Computed values

Q: What does r2SCAN ΔSCF on r2SCAN+rVV10 geometries give for a surface Hf atom (bonded to 5 O and F, and to F of the adsorbate; 3.3 Å below the adsorbate-free surface's top heavy atom) beside intact adsorbed MoF6 on amorphous HfO2 with 6.7 F per nm² (coverage 0.84 per nm²) (remark: its lab check passed, but had no case like this; one small patch, and a learned potential made the glass; the surface is metastable, as it has a lower form; a bond of the surface opens; less sure for a transition metal in a compound)?
A: The core-level Hf 4f7/2 binding-energy shift (relative to the substrate's own line) is 0.52 eV, the initial-state part of the Hf 4f7/2 shift (relative to the substrate's own line) is 0.39 eV and the final-state (screening) part of the Hf 4f7/2 shift (relative to the substrate's own line) is 0.13 eV.